DFT results

DFT (LDA) predicts that the (110) surface of Sc4AlN5 in I4/mmm (8.9 Å film) has a calculated smallest direct gap of 0.328 eV. vdW-DF-C09 gives GeBiSbTe4 in R3m a mean electron mass of 0.10 electron masses. MACE-MPA-0 (machine-learned potential) predicts that a VGaC2(10-10) slab in P63mc (8.6 Å film) has a surface energy of 1.46 J/m². PBE0 gives Ag6MgCl8 in Fm-3m a calculated widest gap near the Fermi level of 3.392 eV and a calculated gap between filled and empty levels of 3.392 eV. revPBE predicts that a Li_i (q = 0) center in θ-alumina (30-atom cell, Al-rich) (remark: doubtful: it includes the strain energy of another functional's geometry) has a defect formation energy of 3.43 eV. PET-MAD-S 1.6 (machine-learned potential) predicts that HgCd2S2Se in P3m1 has a volume of 26.8 Å³ per atom. DFT (PBE) predicts that a neutral H interstitial in beta-Ge3N4 in P63/m (28-atom cell, N-rich) has a defect formation energy of 1.73 eV. rVV10 gives a V_S (q = 0) center (site 3 of 4) in MoSTe in P3m1 (36-atom cell) a mean outward shift of the defect site's first shell of neighbours of 0.350 Å and a largest shift of a host atom of 1.404 Å. WC gives Ta2S5 in Pmmn a calculated band gap of 0.00 eV. DFT (PBEsol) gives Bi substituting for Ge (site 2 of 6) in SiGe in Cm (8.33% Bi) a calculated gap between filled and empty levels of 0.000 eV. DFT (LDA) predicts that Rb2ClF in P4/mmm has a mean electron mass of 0.44 electron masses. DFT (LDA) gives a neutral Si vacancy (site 1 of 3) in Ge2Si3C5 in R3m (40-atom cell) (remark: doubtful) a net spin moment of the cell of 0.251 μB and a largest spin moment on one atom of 0.055 μB. DFT (PBE) predicts that an Ag_Sn center in NaCl-type tin selenide (1 in 16) (remark: doubtful) has a substitution energy of 0.72 eV. HSE06@PBE gives Hg substituting for Cd (site 3 of 4) in Cd6Se5Te in R3 (1 in 12) a calculated widest gap near the Fermi level of 1.304 eV and a calculated gap between filled and empty levels of 1.304 eV. MACE-MPA-0 (machine-learned potential) gives a neutral Ni-on-Co antisite in Co3NiSi8 in Pm-3m (24-atom cell, from the pure elements) a defect formation energy of 0.30 eV. When La2Si3N4O3 (P-421m) is measured, a = 7.89, c = 5.11 Å. DFT (PBEsol) gives La2Si3N4O3 in P-421m a lattice constant a of 7.768 Å and a lattice constant c of 5.101 Å. RPBE predicts that a chalcopyrite copper aluminum diselenide(110) slab in I-42d (6.0 Å film) has an ionization potential of 5.35 eV. PET-OMat-S (machine-learned potential) predicts that Ca3Si5Ge in R3 has a bulk modulus of 58 GPa. DFT (r2SCAN) predicts that an YTeCl(11-20) slab in P63mc (8.5 Å film) has an electron affinity of 3.40 eV. DFT (PBE) predicts that Hf4SiCN2 in C2/m has a density of states within about 0.4 eV of the Fermi level of 0.323 states/eV per atom. rev-vdW-DF2 gives a Nb_Ta (q = 0) center (site 5 of 5) in NbTa5N6 in Pm (24-atom cell) a density of states within about 0.4 eV of the Fermi level of 0.117 states/eV per atom. r2SCAN+rVV10 predicts that a LiNa2N3O6(010) slab in Imm2 (10.3 Å film) (remark: doubtful: it includes the strain energy of another functional's geometry) has a surface energy of 0.35 J/m². DFT (PBE) predicts that an InCuPI(11-20) slab in R3m (18.6 Å film) (remark: doubtful: it includes the strain energy of another functional's geometry) has a surface energy of 0.34 J/m². DFT (PBEsol) predicts that a V_Cd (q = 0) center in Ruddlesden-Popper rubidium tetrachlorocadmate (35-atom cell) has a net spin moment of the cell of 2.001 μB and a largest spin moment on one atom of 0.187 μB.